[r2SCAN+rVV10] Si(111) with a single hydrogen atom chemisorbed on each first-layer silicon atom, etch step (*Si)3Si(NH2) + HF(g) → (*Si)2SiF(NH2) + *SiH (HF breaking the Si-Si back bond), 1.15 nm² supercell: ΔE_ZPE, adsorbed reactant to TS = -0.15 eV, zero-point vibrational energy (ZPVE) contribution to the transition state energy relative to isolated reactants = -0.05 eV, vibrational zero-point correction to ΔE_ads of the unreacted molecule = 0.1 eV, ZPE correction to the reaction energy (separated reactants → product) = 0.04 eV
[r2SCAN+rVV10] a-SiO2 surface, OH coverage 4.1 nm⁻², reaction O-H* + (O)2GaEt* → (O)3Ga* + C2H6 (later ligand exchange; following O-H* + GaEt3 → O-GaEt2* + C2H6 and then O-H* + O-GaEt2* → (O)2GaEt* + C2H6; the grafted Ga is bonded to two O of the surface), surface cell area 1.45 nm² (remark: one patch of a glass that a learned potential made): ΔE_ZPE of activation = -0.14 eV